ZnY₂Si₃ (#187) / PBEsol / resistivity of a square wire of width 8 nm at 300 K 38.4 μΩ·cm
AlThLa₂ (#63) / PBEsol / resistivity of a square wire of width 8 nm at 300 K 154.4 μΩ·cm
Ba₂P (#166) / PBEsol / resistivity of a square wire of width 8 nm at 300 K 58.2 μΩ·cm
LiIrPtIn4 (P4/mmm) / PBEsol / resistivity of a square wire of width 8 nm at 300 K 20.3 μΩ·cm
Pt2HgZn (P4/mmm) / PBEsol / resistivity of a square wire of width 8 nm at 300 K 15.2 μΩ·cm
HfScC₂ (#166) / PBEsol / resistivity of a square wire of width 8 nm at 300 K 18.8 μΩ·cm
SrNiPt2Al2 (Cmmm) / PBEsol / resistivity of a square wire of width 8 nm at 300 K 8.2 μΩ·cm
cubic Al₃Zr / PBEsol / resistivity of a square wire of width 8 nm at 300 K 20.8 μΩ·cm